DFT results

formula & symmetry & case & theory & remark & ideal biaxial strength (first peak of the true stress) [GPa] & engineering biaxial strain at the peak stress [%] & ratio of the ideal strength to the biaxial modulus \\
\hline
NiSi & Pnma & MnP-type structure, axes b < a < c, in biaxial tension in (001), equal strains in the plane, free along its normal & r²SCAN & not checked against measurements; not well converged with the k-mesh, so an early peak may not be real & 16.2 & 11.7 & 0.048 \\